Computed values

Calculations on Co(Me-amd)2 adsorbed on Co/Si-terminated CoSi(100) precovered with 3.8 I per nm² (1.56 nm² cell, Me-amd: N,N'-dimethylacetamidinate) with rev-vdW-DF2 (remark: the search may have missed a lower arrangement of the layer) yield a shortest adsorbate-to-substrate Co–Si bond distance of 2.21 angstrom, a shortest Co-Co bond length at the adsorbate/surface interface of 2.51 angstrom, a shortest adsorbate-to-substrate N–Co bond distance of 1.95 angstrom, a shortest adsorbate-to-substrate N–Si bond distance of 1.85 angstrom, a maximum Co-N bond length within the adsorbate of 2.21 angstrom and a maximum C-N bond length within the adsorbate of 1.48 angstrom.